DFT results

| Formula | Case | Functional | Remark | Core-level C 1s binding-energy shift (relative to C bonded to 3 H and C in gaseous APTES) [eV] | Initial-state part of the C 1s shift (relative to C bonded to 3 H and C in gaseous APTES) [eV] | Final-state (screening) part of the C 1s shift (relative to C bonded to 3 H and C in gaseous APTES) [eV] |
|---|---|---|---|---|---|---|
| a-SiO2 (4.1 Si-CH3/nm²) | C atom (in a molecule with no bond to the surface; bonded to 3 H and C; 1.5 Å above the adsorbate-free surface's top heavy atom) of intact adsorbed (3-aminopropyl)triethoxysilane, adsorption density 0.69 nm⁻² | r2SCAN ΔSCF on r2SCAN+rVV10 geometries | not checked against measurements; one small patch, and a learned potential made the glass | -0.88 | -0.25 | -0.63 |